Calculated properties

[GGA-PBEsol] Ti2MoAl (space group Fm-3m), neutral aluminum-on-molybdenum antisite defect (AlMo), supercell of 32 atoms: near-Fermi-level density of states (DOS, window half-width ≈ 0.4 eV) = 0.631 states/eV per atom